Computed values

Ba₄HgFe₃S₈O₃₂ (No. 147) by r2SCAN+U => bulk modulus 40 GPa